Simulation summary

crystal, symmetry, case, method, remark, ⁹¹Zr isotropic hyperfine coupling constant [MHz]
hafnium zirconate (HfZrO₄), "Pc, no. 7", "defect pair of an O monovacancy and an O monovacancy (V(O)–V(O)), polar orthorhombic phase, Hf and Zr in alternate (001) planes, charge +1, spin 1/2, on the O site with 1 Hf and 2 Zr at a mean 2.11 Å and the O site with 2 Hf and 2 Zr at a mean 2.19 Å, about C1 symmetry, nucleus: Zr with 5 O at 2.03 to 2.29 Å, 3.93 Å from the atom with the most spin", HSE, the isotropic part is numerically unsure by about 3 MHz; the isotropic part lacks core polarization, -21.5
m-zirconium(IV) oxide, -, "Sn-for-Zr substitution (Sn(Zr)), charge +1, spin 1/2, about C1 symmetry, nucleus: Zr with 7 O at 2.04 to 2.25 Å, 2.22 Å from the atom with the most spin", PBEsol on HSE06 geometries, the isotropic part is numerically unsure by about 3 MHz; the isotropic part lacks core polarization, 5.88